Ga$_2$TeSe$_4$ (C2/m) by rVV10 → volume 27.2 Å³ per atom
ScZn$_3$AlO$_6$ (R3m), pressure: 1.5 GPa by DFT (PBEsol) → volume 11.1 Å³ per atom